Crystal	Symmetry	Theory	Volume scaling exponent of the magnetic moment	Bulk modulus under hydrostatic loading [GPa]
Au$_{5}$Pd$_{6}$Cr	P2/m	r2SCAN	0.46	165
Zr2Nb3Fe	R-3m	r2SCAN	2.15	141
CoZr$_{3}$N	Cmcm	r2SCAN	2.70	159
MgMn2Pd9	P4/mmm	r2SCAN	0.28	155